Calculations on manganese monogermanide(202̄3) in P6₃/mmc with DFT (r2SCAN) yield a surface energy of 1.26 J/m2.

With DFT (r2SCAN), we obtain for orthorhombic perovskite neodymium scandate(100) a surface energy of 1.36 J/m2.